Computed values

We ran detailed balance with unit sticking on RPBE//rev-vdW-DF2 on AlCp adsorbed on Al-terminated θ-CuAl2(001) (remark: the same calculation in rev-vdW-DF2 missed its lab check on binding energies) and found that its log10 of the thermal desorption rate constant k_des in s⁻¹ at 200 °C is 7.6, its log10 of the thermal desorption rate constant k_des in s⁻¹ at 300 °C is 9.0 and its log10 of the thermal desorption rate constant k_des in s⁻¹ at 400 °C is 9.9.
When an O atom (neighbours Ga at 1.86 Å (which has 3 O), Ga at 1.88 Å (4 O), In at 2.08 Å (5 O); 2.97 Å from the defect) at an O vacancy (charge +1; the missing O was bonded to 2 In and 1 Ga; nearest metals Ga at 1.8 Å, In at 2.3 Å, In at 2.4 Å, Ga at 3.2 Å and In at 3.4 Å) in a-InGaZnO4 (low density, 5.24 g/cc) is calculated with LAK on r2SCAN geometries (remark: a learned potential made the glass; this form is never the stable one in HSE06), the s-orbital spin population in the atom's PAW sphere is 0.005 electrons and the atomic p spin population (PAW sphere) is 0.041 electrons.
When the reaction [C6H5O]* + MoCl5 → Cl* + [C6H5O]MoCl4* at a full inhibitor layer of phenol (bound by phenol → C6H5O* + ½ H2; 2.6 per nm²) on Mo(110) (clean surface) (A = 1.54 nm², P = 10 Pa) is calculated with transition-state theory on rev-vdW-DF2//r2SCAN+rVV10 (remark: not checked against measurements; each molecule is taken to wait as the bound ion; the adsorbed precursor is ionized, so this holds only at about one per cell; the product can fall back, so it assumes a further step that takes 1 s; with estimated vibrations), the log10 of net reaction events per site per second at 250 °C, disregarding competing reactions is -11.4, the log10 of net reaction events per site per second at 400 °C, disregarding competing reactions is -12.0 and the log10 of net reaction events per site per second at 550 °C, disregarding competing reactions is -12.4.
When the reaction MoO2Cl* → MoOCl* + O* on Mo/N-terminated β-Mo2N(001) is calculated with harmonic transition-state theory on rev-vdW-DF2 (remark: this method missed its lab check on barriers), the lg(k_fwd/s⁻¹) at 200 °C is 2.8, the lg(k_fwd/s⁻¹) at 300 °C is 4.6, the lg(k_fwd/s⁻¹) at 400 °C is 5.8 and the log10 kb (s⁻¹ per site, unit coverages) at 300 °C is 6.3.
When an O atom (neighbours Ga at 1.90 Å (which has 4 O), Ga at 1.91 Å (4 O), Ga at 1.94 Å (3 O); 5.8 Å from the defect) at an O vacancy holding one H (charge 0; as H on metal; the missing O was bonded to 1 Ga and 3 Zn; nearest metals Zn at 2.0 Å, Zn at 2.0 Å, Ga at 2.0 Å, Zn at 2.1 Å and Zn at 3.6 Å) in amorphous Ga-Zn oxide (Ga:Zn = 1:1) is calculated with r2SCAN (remark: a learned potential made the glass; this form is never the stable one in HSE06), the s-orbital spin population in the atom's PAW sphere is 0.008 electrons and the atomic p spin population (PAW sphere) is 0.038 electrons.
We ran CCSD(T)//ωB97X-D3(BJ) on the addition reaction MoO2Cl2 + N2H4 → MoO(NH2NH)(OH)Cl2 in the gas phase (remark: not checked against measurements; its basis overbinds saddles with such heavy atoms, so the barrier is probably too low) and found that its activation enthalpy at 298 K relative to the separated reactants on the singlet surface is 63.6 kJ/mol.
When the aqueous equilibrium [Al(H2O)6]³⁺ + C2H4O7P2⁴⁻ ⇌ [Al(C2H5O7P2)(OH)(H2O)3]⁻ + 2 H2O (ligand, in any protonation state: 1-hydroxyethane-1,1-diphosphonate) is calculated with PBE0-D3(BJ)/SMD//B3LYP-D4 with no outer waters (remark: the same calculation in ωB97M-V/SMD missed its lab check; the method's mean absolute error on like measurements is 8.8 log units), the common logarithm of the equilibrium binding constant at 25 °C is 51.5.
When RuO4 adsorbed on Al-terminated RuAl(100) is calculated with detailed balance with unit sticking on optB88-vdW//rev-vdW-DF2 (remark: the same calculation in rev-vdW-DF2 missed its lab check on binding energies; the surface itself rearranges), the log10 of the thermal desorption rate constant k_des in s⁻¹ at 200 °C is -70.1, the log10 of the thermal desorption rate constant k_des in s⁻¹ at 300 °C is -54.7 and the log10 of the thermal desorption rate constant k_des in s⁻¹ at 400 °C is -43.9.
When the aqueous cleavage of the Si-F bond of Si(OSiH3)3-F (a cluster model of fluorinated SiO2) by NH3 (1 M etchant, 3 more waters treated explicitly, associative channel) is calculated with ωB97M-V/SMD//B3LYP-D4 (remark: this method missed its lab check), the ΔG‡ at 25 °C (maximum rise in G from the reactants or any prior minimum) is 88.9 kJ/mol, the log10(k_Eyring/s⁻¹) per bond at 25 °C with 1 mol/L etchant is -2.8 and the log_10 of the second-order transition-state theory rate constant per bond in M⁻¹ s⁻¹ (25 °C, dilute limit) is -2.8.
We ran PBE0-D3(BJ) on gaseous Hf(SH)4 and found that its interatomic distance between the central hafnium atom and the sulfur atom of the ligand is 2.407 Å, its partial charge on the central Hf from IAO population analysis is 1.05 e and its QTAIM charge on the central Hf is 2.21 e.
When the gas-phase reaction ZnMe(CF3) → ZnMe + CF3 is calculated with ωB97M-V//PBE0-D3(BJ) (remark: this method missed its lab check), the bond dissociation enthalpy, ΔH_298 is 317.5 kJ/mol, the ΔGr at 298 K and 1 bar is 271 kJ/mol, the ΔGr at 500 K and 1 bar is 238 kJ/mol and the ΔGr at 700 K and 1 bar is 205 kJ/mol.
When P in an interstitial position in alpha-Al2O3 (R-3c, #167) (charge state +3, free-carrier scattering neglected, defect concentration 1 × 10²⁰ cm⁻³, directionally averaged) is calculated with r2SCAN + T-matrix and Boltzmann transport (remark: this method missed its lab check on dopants that give free carriers; the defect's scattering is probably a little low), the phonon thermal conductivity at 200 K is 45.0 W m⁻¹ K⁻¹, the phonon thermal conductivity at 400 K is 20.6 W m⁻¹ K⁻¹ and the phonon thermal conductivity at 600 K is 14.3 W m⁻¹ K⁻¹.